Calculated properties

* Nb4CSb2P (#164): HSE06 calculated E_gap 0.00 eV
* KTaAs2 (#122): DD-r2SCANH calculated E_gap 1.07 eV
* MoSTe (Cm), -3% uniaxial strain along [010]: HSE06+D3(BJ) calculated E_gap 1.09 eV
* zinc-blende BP (#216), -2% axial strain in the [110] direction: B1WC calculated E_gap 1.84 eV [expt.: unstrained BP (zinc blende, F-43m): band gap 2.0 eV]
* NbTiMo2 (#44): r2SCAN calculated E_gap 0.00 eV
* Ga4AlAs2Sb3 (Imm2): WC (remark: doubtful: the gap is so narrow that the bands may be crossed or inverted) calculated E_gap 0.02 eV
* cubic AlN (#216), -1.5% axial strain in the [111] direction: rMGGAC calculated E_gap 4.06 eV [expt.: unstrained AlN (zincblende, F-43m): band gap 5.34 eV]
* GaAl4As3Sb2 (#160): B1WC calculated E_gap 1.30 eV
* CaZn2P (Cm), on the lattice of CaAu2P: HSE06 calculated E_gap 0.00 eV
* Ag2TlInI4 (#10), using the Na2TlInI4 cell parameters: r2SCAN50 calculated E_gap 4.74 eV
* NaScSe2 (#164): r2SCAN calculated E_gap 1.63 eV
* CdCu2ZnO4 (P-42m): HSEsol (remark: doubtful) calculated E_gap 2.13 eV
* MoPd6Al (P4/mmm): HISS calculated E_gap 0.00 eV
* Ti2IrCo5 (#38): HSE06 calculated E_gap 0.00 eV
* AlZrSiN (#186), using the AlTiSiN cell parameters: HSE06 calculated E_gap 0.00 eV
* La2Sn2S3OCl2 (Pm): r2SCAN calculated E_gap 1.56 eV